DFT results

## cubic yttrium oxide (Ia-3)
LC-ωPBE+SOC results
wavenumber of the lowest-lying optical phonon at the Brillouin zone centre (negative if imaginary): 114.7 cm⁻¹

## chalcopyrite CuAlS2 (I-42d), -1.5% biaxial strain in the (110) plane
hybrid DFT (HSE06) results
wavenumber of the lowest-lying optical phonon at the Brillouin zone centre (negative if imaginary): 76.56 cm⁻¹

## cesium bromide (P6_3/mmc)
PET-OMat-S (machine-learned potential) results
wavenumber of the lowest-lying optical phonon at the Brillouin zone centre (negative if imaginary): 34.70 cm⁻¹

## Ga2B2NAs3 (Cm)
PET-OMAD-S (machine-learned potential) results
wavenumber of the lowest-lying optical phonon at the Brillouin zone centre (negative if imaginary): -448.1 cm⁻¹

## Fe3NiB2 (Fmm2)
SevenNet-l3i5 (machine-learned potential) results
wavenumber of the lowest-lying optical phonon at the Brillouin zone centre (negative if imaginary): -172.8 cm⁻¹

## NaGaSeTe (I212121)
DFT (r2SCAN) results
wavenumber of the lowest-lying optical phonon at the Brillouin zone centre (negative if imaginary): 45.13 cm⁻¹
ε∞ (isotropic average): 5.588
long-wavelength refractive index n∞ averaged over polarisation directions: 2.364

## YTiIrZn (F-43m)
hybrid DFT (HSE06) results
wavenumber of the lowest-lying optical phonon at the Brillouin zone centre (negative if imaginary): 19.28 cm⁻¹

## In8P4As3Sb (P3m1)
DFT (PBEsol) results
wavenumber of the lowest-lying optical phonon at the Brillouin zone centre (negative if imaginary): 21.24 cm⁻¹

## Pt3Mo (Pmmn), +1.6% (100) biaxial strain, out-of-plane dimension fixed
DFT (r2SCAN) results
wavenumber of the lowest-lying optical phonon at the Brillouin zone centre (negative if imaginary): 79.09 cm⁻¹

## Hf2In2O7 (C2/m)
DFT (PBEsol) results
wavenumber of the lowest-lying optical phonon at the Brillouin zone centre (negative if imaginary): 26.91 cm⁻¹

## SnCuAg (I4/mmm)
PET-OMAD-S (machine-learned potential) results
wavenumber of the lowest-lying optical phonon at the Brillouin zone centre (negative if imaginary): 59.69 cm⁻¹

## EuNiZnAl2 (I4mm)
HISS results
wavenumber of the lowest-lying optical phonon at the Brillouin zone centre (negative if imaginary): 105.1 cm⁻¹

## Pb2SrS3 (P-3m1)
DFT (r2SCAN) results
wavenumber of the lowest-lying optical phonon at the Brillouin zone centre (negative if imaginary): 41.02 cm⁻¹
lattice thermal conductivity (κxx + κyy + κzz)/3 at 300 K: 1.232 W/m-K
basal-plane (⊥ c) lattice thermal conductivity at T = 300 K: 1.243 W/m-K
lattice thermal conductivity κL along c at 300 K: 1.211 W/m-K
average lattice thermal conductivity of the isotopically pure crystal at 300 K: 1.234 W/m-K

## AgPtCu (P4/nmm)
hybrid DFT (HSE06) results
wavenumber of the lowest-lying optical phonon at the Brillouin zone centre (negative if imaginary): 61.48 cm⁻¹

## Cu4ZnZr (F-43m), at the lattice parameters of ZrAuCu4
DFT (r2SCAN) results
wavenumber of the lowest-lying optical phonon at the Brillouin zone centre (negative if imaginary): 101.8 cm⁻¹

## ordered Zn0.5Hg0.5S0.5Te0.5 (Pmm2)
Stillinger-Weber (force field) results
wavenumber of the lowest-lying optical phonon at the Brillouin zone centre (negative if imaginary): 34.81 cm⁻¹

## Mg3CaP2N6 (P1)
DFT (PBEsol) results
wavenumber of the lowest-lying optical phonon at the Brillouin zone centre (negative if imaginary): 190.7 cm⁻¹
ε∞ (isotropic average): 4.474
long-wavelength refractive index n∞ averaged over polarisation directions: 2.115

## ordered Cd2Sn0.5Si0.5O4 (I-4), at the lattice parameters of Zn4SnSiO8
DFT (PBEsol) results
wavenumber of the lowest-lying optical phonon at the Brillouin zone centre (negative if imaginary): 19.39 cm⁻¹

## Ga3Cu2 (P-3m1), under uniaxial strain of +2.25% in the [0001] direction
optB88-vdW results
wavenumber of the lowest-lying optical phonon at the Brillouin zone centre (negative if imaginary): 73.52 cm⁻¹

## Al3AuRu2 (P4/mmm)
PET-OMat-S (machine-learned potential) results
wavenumber of the lowest-lying optical phonon at the Brillouin zone centre (negative if imaginary): 72.31 cm⁻¹

## K2NiF4-type rubidium tetrafluorozincate
DFT (PBEsol) results
wavenumber of the lowest-lying optical phonon at the Brillouin zone centre (negative if imaginary): 75.13 cm⁻¹
ε∞ (isotropic average): 2.336
long-wavelength refractive index n∞ averaged over polarisation directions: 1.528
birefringence (ne − no): -0.012

## K6O2S (P-31m), P = 1.5 GPa
DFT (PBEsol) results
wavenumber of the lowest-lying optical phonon at the Brillouin zone centre (negative if imaginary): -25.84 cm⁻¹

## ordered SrZn0.5Cd1.5PbSi (C2)
DFT (PBEsol) results
wavenumber of the lowest-lying optical phonon at the Brillouin zone centre (negative if imaginary): 32.96 cm⁻¹

## B19 PdTi
DFT (PBEsol) results
wavenumber of the lowest-lying optical phonon at the Brillouin zone centre (negative if imaginary): 77.30 cm⁻¹

## Na2LiSbS4 (P-42m)
DFT (PBEsol) results
wavenumber of the lowest-lying optical phonon at the Brillouin zone centre (negative if imaginary): 50.58 cm⁻¹
ε∞ (isotropic average): 2.571
long-wavelength refractive index n∞ averaged over polarisation directions: 1.603
birefringence (ne − no): 0.072

## Ag4Mg2LaSr5 (I4/mmm)
DFT (r2SCAN) results
wavenumber of the lowest-lying optical phonon at the Brillouin zone centre (negative if imaginary): 43.88 cm⁻¹

## PdSrP (P-6m2)
DFT (PBEsol) results
wavenumber of the lowest-lying optical phonon at the Brillouin zone centre (negative if imaginary): 115.6 cm⁻¹
phonon-limited basal-plane resistivity at 300 K: 15.24 uOhm cm
c-axis electron-phonon resistivity at 300 K: 188.3 uOhm cm
λe-ph: 0.452
electron mean free path (EMFP) at 300 K: 6.803 nm

## Pd5Ti3 (P4/mmm), ε_biax = -1.6% in the (110) plane
PET-MAD-S 1.6 (machine-learned potential) results
wavenumber of the lowest-lying optical phonon at the Brillouin zone centre (negative if imaginary): 59.82 cm⁻¹

## ordered K0.5Na0.5GeH3 (Pm)
DFT (PBEsol) results
wavenumber of the lowest-lying optical phonon at the Brillouin zone centre (negative if imaginary): 61.04 cm⁻¹
ε∞ (isotropic average): 4.584
long-wavelength refractive index n∞ averaged over polarisation directions: 2.141

## Si3C (C2/m), ε_biax = -1.5% in the (001) plane
DFT (PBEsol) results
wavenumber of the lowest-lying optical phonon at the Brillouin zone centre (negative if imaginary): -59.12 cm⁻¹

## ordered PbSe0.8Te0.2 (C2/m), uniaxially strained by +1.5% along [001], zero transverse strain
DFT (PBEsol) results
wavenumber of the lowest-lying optical phonon at the Brillouin zone centre (negative if imaginary): 32.66 cm⁻¹

## PdMnHf2 (Fm-3m)
DFT (LDA) results
wavenumber of the lowest-lying optical phonon at the Brillouin zone centre (negative if imaginary): 157.8 cm⁻¹